Task: estimate the PBEsol (partly with r2SCAN force constants) + T-matrix and Boltzmann transport result for Zr(Ga) in wurtzite GaN (P6₃mc, no. 186) (charge state +1, free-carrier scattering neglected, directionally averaged) (remark: the same calculation in r2SCAN missed its lab check on dopants that give free carriers; the defect's scattering is probably a little low; from a small supercell, whose images affect the defect strongly).
Answer: lattice contribution to the thermal conductivity at 300 K with 1 × 10¹⁷ defects per cm³ 224 W m⁻¹ K⁻¹, 300 K lattice thermal conductivity at a defect density of 1E18 cm-3 223 W m⁻¹ K⁻¹, κ_lat(300 K) at a defect concentration of 1×10¹⁹ cm⁻³ 209 W m⁻¹ K⁻¹, lattice contribution to the thermal conductivity at 300 K with 1 × 10²⁰ defects per cm³ 145 W m⁻¹ K⁻¹ and phonon thermal conductivity at 300 K and a defect density of 1 × 10²¹ cm⁻³ 55.9 W m⁻¹ K⁻¹

Task: estimate the PBEsol (partly with r2SCAN force constants) + T-matrix and Boltzmann transport result for Ti(Si) in diamond cubic Si (electrically neutral, 1x10^20 defects/cc) (remark: the same calculation in r2SCAN missed its lab check; from a small supercell, whose images affect the defect strongly).
Answer: lattice thermal conductivity κ_L at 300 K in the mass-only approximation for defect scattering 112 W m⁻¹ K⁻¹ and phonon thermal conductivity at 300 K with defect-induced force-constant changes but no mass difference 59.9 W m⁻¹ K⁻¹

Q: What does HSE06 (partly with r2SCAN force constants) + T-matrix and Boltzmann transport give for Nb on Si's site in beta-Si3N4 (P63/m) (charge +1, no free-carrier scattering, 1e20 defects/cm³) (remark: the same calculation in r2SCAN missed its lab check on dopants that give free carriers; the defect's scattering is probably a little low; may not be converged in the phonon mesh; this method makes the pure crystal's conductivity far too high)?
A: The lattice thermal conductivity perpendicular to the c axis at 300 K is 59.4 W m⁻¹ K⁻¹ and the lattice thermal conductivity along the c axis at 300 K is 111 W m⁻¹ K⁻¹.

Task: estimate the r2SCAN + T-matrix and Boltzmann transport result for Hf on Ge's site in diamond-cubic Ge (Fd-3m) (neutral, Hf relaxed off the site, like an interstitial beside a vacancy, 1e20 defects/cm³) (remark: this method missed its lab check; rough, as its electronic state depends on the k-points).
Answer: lattice thermal conductivity at 300 K with a boundary scattering length of 20 nm 4.94 W m⁻¹ K⁻¹, lattice thermal conductivity at 300 K with a boundary scattering length of 100 nm 7.28 W m⁻¹ K⁻¹ and lattice thermal conductivity at 300 K with a boundary scattering length of 1000 nm 9.46 W m⁻¹ K⁻¹

Task: estimate the HSE06 (partly with r2SCAN force constants) + T-matrix and Boltzmann transport result for Nb on In's site in zinc-blende InP (F-43m) (charge +2, no free-carrier scattering, 1e20 defects/cm³) (remark: the same calculation in r2SCAN missed its lab check on dopants that give free carriers; the defect's scattering is probably a little low; from a small supercell, whose images affect the defect strongly).
Answer: lattice thermal conductivity at 300 K with a boundary scattering length of 20 nm 3.58 W m⁻¹ K⁻¹, lattice thermal conductivity at 300 K with a boundary scattering length of 100 nm 7.57 W m⁻¹ K⁻¹ and lattice thermal conductivity at 300 K with a boundary scattering length of 1000 nm 14.7 W m⁻¹ K⁻¹

Q: What does HSE06 (partly with r2SCAN force constants) + T-matrix and Boltzmann transport give for As(In) in ZnInGaO₄ (R3m, no. 160) (modeled as ordered, uncharged defects at 1E20/cm³) (remark: the same calculation in r2SCAN missed its lab check; the real, disordered material conducts heat much less well)?
A: The lattice thermal conductivity perpendicular to the c axis at 300 K is 23.1 W m⁻¹ K⁻¹ and the lattice thermal conductivity along the c axis at 300 K is 17.6 W m⁻¹ K⁻¹.

Task: estimate the HSE06 (partly with r2SCAN force constants) + T-matrix and Boltzmann transport result for Ge(Si) in 4H-SiC (4H, Si h-site, charge state 0, isotropic average) (remark: the same calculation in r2SCAN missed its lab check).
Answer: lattice contribution to the thermal conductivity at 300 K with 1 × 10¹⁷ defects per cm³ 470 W m⁻¹ K⁻¹, 300 K lattice thermal conductivity at a defect density of 1E18 cm-3 460 W m⁻¹ K⁻¹, κ_lat(300 K) at a defect concentration of 1×10¹⁹ cm⁻³ 394 W m⁻¹ K⁻¹, lattice contribution to the thermal conductivity at 300 K with 1 × 10²⁰ defects per cm³ 236 W m⁻¹ K⁻¹ and phonon thermal conductivity at 300 K and a defect density of 1 × 10²¹ cm⁻³ 103 W m⁻¹ K⁻¹

Task: estimate the PBEsol (partly with r2SCAN force constants) + T-matrix and Boltzmann transport result for Mo(Al) in zinc-blende AlAs (defect charge +1, spin moment 2 μ_B, concentration 1·10²⁰ cm⁻³, neglecting scattering by free electrons and holes) (remark: the same calculation in r2SCAN missed its lab check on dopants that give free carriers; the defect's scattering is probably a little low; leaves out scattering by the defect's spin or reorientation).
Answer: phonon thermal conductivity at 300 K with defect-induced force-constant changes but no mass difference 45.7 W m⁻¹ K⁻¹